Calculated properties

Task: estimate the DFT (PBE) result for orthorhombic nickel germanide (Pnma, orthorhombic).
Answer: energy of formation -0.26 eV/atom

Task: estimate the DFT (PBEsol) result for Zn_Al in D019 yttrium trialuminide (1 out of 18).
Answer: lattice constant a 6.204 Å, lattice constant c 4.588 Å, mean distance from the doped site to its 12 nearest neighbours 2.981 Å and change in volume per atom -0.560 %

Task: estimate the r2SCAN+D3(BJ) result for C_N (next to 2 In, 1 Sc and 3 Y) in In1 N5 Sc2 Y2 (C2/m, monoclinic) (1 out of 15) (remark: doubtful).
Answer: net spin moment of the cell 1 μB and largest spin moment on one atom 0.410 μB

Task: estimate the DFT (r2SCAN) result for LaTiNO2 (I212121).
Answer: lattice constant a 5.615 Å, lattice constant b 5.632 Å and lattice constant c 7.784 Å

Q: What does PW91 give for the (112̄0) C3 Ge4 Si1 surface (P3m1, trigonal) (d_slab = 6.7 Å) (remark: doubtful: it includes the strain energy of another functional's geometry)?
A: The surface energy is 0.81 J/m2.

Q: What does DFT (PBE) give for a neutral In-on-Al antisite in InGaAlSb3 (P3m1) (24-atom cell, from the pure elements)?
A: The defect formation energy is 0.10 eV.

Q: What does DFT (PBEsol) give for the (10-10) surface of Ta2NbN3 (P-62m) (18.0 Å film)?
A: The density of states within about 0.2 eV of the Fermi level is 0.307 states/eV per atom.

Task: estimate the DFT (PBEsol) result for the (112̄0) facet of MgGeN₂ (magnesium germanium nitride) (P3m1, trigonal) (d_slab = 6.4 Å).
Answer: electron affinity 4.04 eV